Compound	System	Method	Remark	Si 2p chemical shift relative to the same atom in the absence of the defect [eV]
SiO2 on Si(001) under 1.5% biaxial tension	Si atom (bonded to 4 O at 1.53 to 1.70 Å; 1.5 Å from the defect's centre; 4.0 Å into the amorphous SiO2 from the interface) at an O dangling bond (backed by one Si) (charge -1; 5.5 Å into the amorphous SiO2 from the interface) in a stack	HSE06 ΔSCF	atoms' shifts narrowly missed their lab check; one small model of the interface; the frozen core made Si's shifts 12% too large in test molecules	-2.69